With r2SCAN, we obtain for ScRaAtO$_{6}$ (space group P312, trigonal) an energy offset between the first and second valence bands of 0.15 eV.

Calculations on NaNb$_{2}$O$_{8}$P (space group P2$_{1}$2$_{1}$2$_{1}$, orthorhombic) with r2SCAN yield an energy offset between the first and second valence bands of 0.00 eV.

Calculations on Ag$_{2}$Cs$_{3}$Br$_{2}$Cl$_{3}$ (space group I4/mmm, tetragonal) with r2SCAN+rVV10 yield an energy offset between the first and second valence bands of 0.00 eV.

Calculations on KSr2SbBr8 (space group P2/m) with r2SCAN+rVV10 yield an energy offset between the first and second valence bands of 0.43 eV.

Calculations on YCaCsF$_{6}$ (space group Imma, orthorhombic) with r2SCAN yield an energy offset between the first and second valence bands of 0.00 eV.

Calculations on Ba2InNbO6 (space group P4/mmm) with r2SCAN yield an energy offset between the first and second valence bands of 0.64 eV.

Calculations on Rb2ZrSi3O9 (space group P63/m) with r2SCAN yield an energy offset between the first and second valence bands of 0.00 eV.

Calculations on Be$_{2}$La$_{2}$GeO$_{7}$ (space group P-42$_{1}$m, tetragonal) with r2SCAN yield an energy offset between the first and second valence bands of 0.18 eV.

Calculations on alpha-N (space group Pa-3) with r2SCAN+rVV10 yield an energy offset between the first and second valence bands of 0.00 eV.

With r2SCAN+rVV10, we obtain for C$_{4}$H$_{20}$N$_{4}$O$_{6}$P$_{2}$Zn (space group P2$_{1}$/c, monoclinic) an energy offset between the first and second valence bands of 0.00 eV.

Calculations on KAsIF$_{3}$ (space group P-1, triclinic) with r2SCAN yield an energy offset between the first and second valence bands of 0.00 eV.

With r2SCAN+rVV10, we obtain for SnKRbCl$_{4}$ (space group I4mm, tetragonal) an energy offset between the first and second valence bands of 2.73 eV.

With r2SCAN+rVV10, we obtain for C$_{6}$H$_{6}$N$_{2}$S (space group P2$_{1}$/c, monoclinic) an energy offset between the first and second valence bands of 0.00 eV.

Calculations on BaTeSe3 (space group P21/m) with r2SCAN+rVV10 yield an energy offset between the first and second valence bands of 0.16 eV.

With r2SCAN+rVV10, we obtain for C$_{14}$H$_{18}$N$_{2}$O (space group P-1, triclinic) an energy offset between the first and second valence bands of 0.12 eV.

With r2SCAN, we obtain for ordered Rb$_{0.5}$Li$_{0.5}$LaO$_{2}$ (space group Cmcm, orthorhombic) an energy offset between the first and second valence bands of 0.00 eV.